LaMg₃ (110)/HgCdTe₂ (112) [zincblende (110)] stack | r²SCAN+rVV10 (remark: this method failed a lab check: work of separation) | W_sep 1.45 J/m²
AuIn₂ (111)–1L-InSe interface | r²SCAN+rVV10 | unrelaxed interfacial cleavage energy 0.357 J/m² | monolayer–substrate separation 2.863 Å | WF of the contact 4.212 eV | change in E_vac after adding the 2D layer 0.096 eV
Ni (111)–Sr-terminated SrSnO₃ (010) (orthorhombic perovskite type) interface | r²SCAN+rVV10 | equilibrium interfacial distance d0 2.41 Å
Pt substituting for Au at the Au(001)/InP(001) interface, impurity sheet density 1.43×10¹⁴ cm⁻² | r²SCAN (remark: an idealized interface; this method failed its lab check on Si and Ge) | ΔE vs. main interface site (Au site, atomic layer 1 of Au) 0.00 eV | E(Au site, 2nd atomic layer of Au) − E(main interface site) 0.19 eV | energy on the substitutional site in the interior of Au relative to the main interface site 0.19 eV
Au (100) deposited on CoF₂ (110) | r²SCAN+rVV10 with HSE06 band edges (remark: this method failed a lab check: a barrier's change between two metals on one substrate) | Ec − EF at the interface 2.70 eV | EF − Ev at the interface 2.26 eV
RhGa on BP(001) | r²SCAN with HSE06 band edges (remark: this method failed its lab check) | Ec − EF at the interface 1.44 eV | EF − Ev at the interface 0.51 eV
Ca3Pb on amorphous HfO2 | r²SCAN with HSE06 band edges (remark: a learned potential made the glass; doubtful) | EF − Ev at the interface 4.688 eV
PtSi deposited on Si (110), with H segregation | r²SCAN with HSE06 band edges (remark: this method failed its lab check) | Ec − EF at the interface 0.69 eV | EF − Ev at the interface 0.43 eV
Ga₀.₀₆₂₅Al₀.₉₃₇₅As/In₀.₃₇₅Ga₀.₆₂₅As₀.₃₁₂₅P₀.₆₈₇₅ interface on GaAs(001) | HSE06+SOC | CBO (second layer − the first layer) -0.101 eV | VBO (first layer − the second layer) -0.256 eV | computed band gap of the first layer 1.968 eV | computed band gap of the second layer 1.611 eV
P4/mmm BaNb7O9(001) on Fm-3m PbF2(111) | r²SCAN+rVV10 with HSE06 band edges (remark: this method failed a lab check: a barrier's change between two metals on one substrate) | EF − Ev at the interface 4.67 eV
Immm CsS(010) on R-3c IrF3(0001) | r²SCAN+rVV10 with HSE06 band edges | VBO (film − the substrate) 0.69 eV | CBO (film − the substrate) 0.16 eV
AgInTe₂ (001) covered by InGaSb₂ (001) [zincblende (100)], lattice match 4 | HSE (remark: not checked against measurements) | VBO (film − the substrate) 0.22 eV | CBO (film − the substrate) -0.47 eV